First-principles data

Q: What does HSE06 give for Ni15FeSi8O32 in C2/m?
A: The density is 5.31 g/cm³.

Task: estimate the a fit to the RPA's screening (on r2SCAN's bands) result for Ca₂BaO₃ in P-3m1, #164.
Answer: inverse range of the screening 1.40 Å⁻¹

Task: estimate the r2SCAN result for a neutral vacancy on the oxygen sublattice in Mn₂Ge₃O₈ in C2/m, #12 (O-rich chemical potentials).
Answer: formation energy 4.78 eV

Q: What does r2SCAN+rVV10 give for Al₄CuPd₂ in R-3m, #166?
A: The surface energy of the lowest termination of the easiest face is 1.42 J/m² and the work function of the lowest termination of the easiest face is 4.44 eV.